First-principles data

## Cs2SrCdI6 (space group P21/c), (111) surface
r2SCAN+rVV10 results
surface energy: 0.3 J/m2

## Mg2Pd2H (space group Cmce), (110) surface
r²SCAN results
surface energy: 1.1 J/m2

## TeO<sub>2</sub>F<sub>2</sub> (101) (space group I4<sub>1</sub>md)
r²SCAN results
remark: may be polar
surface energy: 0.8 J/m2

## La3MnN5 (space group I4/mcm), (112) surface
r²SCAN results
surface energy: 1.2 J/m2